Calculated properties

With r2SCAN, we obtain for H_O (one H on an O site) in amorphous In-Ga-Zn oxide with In:Ga:Zn = 1:1:4 (-1 charge state, H–Zn bond lengths 1.65 Å and 1.89 Å, shortest H···O distance 2.49 Å) (remark: a learned potential made the glass; this method's wavenumbers just missed their lab check) a largest harmonic wavenumber of the hydrogen vibrations of 1459 cm-1 and a Bader charge of H of -0.45 e.

With r2SCAN, we obtain for W-doped SnO2 (P42/mnm, 4.17% of Sn sites substituted, 1.1×10²¹ cm⁻³) (periodic charge-neutral doping, pristine r2SCAN lattice constants, SOC not included) (remark: not checked against measurements; dopant states pin the Fermi level, so the carrier count is an estimate) a mean energy of the third-lowest majority-spin W d level in the conduction band (above the valence band edge) of 3.48 eV, a bottom of the third-lowest majority-spin W d level in the conduction band (above the valence band edge) of 3.46 eV, a top of the third-lowest majority-spin W d level in the conduction band (above the valence band edge) of 3.51 eV, a filling of the third-lowest majority-spin W d level in the conduction band of 0.0 % and a share on W of the third-lowest majority-spin W d level in the conduction band of 72 %.